First-principles data

| crystal | symmetry | system | theory | remark | substitution energy [eV] |
|---|---|---|---|---|---|
| PbS<sub>2</sub>Sn | #166 | substitutional Cu on the Sn site (Cu<sub>Sn</sub>), substitution level 1/8 | r²SCAN | - | 0.68 |
| Al<sub>4</sub>Co<sub>2</sub>CuNi | #38 | substitutional Ga on the Al site (Ga<sub>Al</sub>) (site 1 of 2), substitution level 1/16 | DFT-LDA | doubtful: it includes the strain energy of another functional's geometry | 0.56 |
| AuInSn | #8 | substitutional Cd on the In site (Cd<sub>In</sub>) (site 2 of 4), substitution level 1/12 | PET-OMAD-S (machine-learned potential) | - | 0.02 |
| Nb6RuIn | Pm-3 | Au substituting for Ru, 1 in 4 | DFT-LDA | doubtful: it includes the strain energy of another functional's geometry | 0.28 |
| I<sub>3</sub>Sc | - | substitutional Y on the Sc site (Y<sub>Sc</sub>) in a sheet, substitution level 1/8 | AM05 | doubtful: it includes the strain energy of another functional's geometry | -0.63 |
| antiperovskite AlCY<sub>3</sub> | - | substitutional Zn on the Al site (Zn<sub>Al</sub>), substitution level 1/8 | r²SCAN | - | 1.03 |
| Co<sub>4</sub>MoTi<sub>5</sub> | #123 | substitutional Hf on the Ti site (Hf<sub>Ti</sub>) (site 2 of 3), substitution level 1/20 | r²SCAN | - | 0.17 |
| Al<sub>3</sub>AsP<sub>2</sub> | #4 | substitutional Si on the P site (Si<sub>P</sub>) (site 2 of 2), substitution level 1/16 | GGA-PBEsol | - | 2.51 |
| mitrofanovite Pt<sub>3</sub>Te<sub>4</sub> | #166 | substitutional B on the Te site (B<sub>Te</sub>) (site 2 of 2), substitution level 1/16 | PET-OMAD-S (machine-learned potential) | - | 1.86 |
| As<sub>2</sub>BaHfO<sub>8</sub> | #147 | substitutional Ge on the As site (Ge<sub>As</sub>), substitution level 1/6 | r²SCAN | - | 1.32 |
| SScZr | #129 | substitutional Sb on the Sc site (Sb<sub>Sc</sub>), substitution level 1/8 | mBEEF | doubtful: it includes the strain energy of another functional's geometry | 1.40 |
| NbIr | P4/mmm | Bi substituting for Ir, 1 in 16 | PET-OMat-S (machine-learned potential) | - | 2.25 |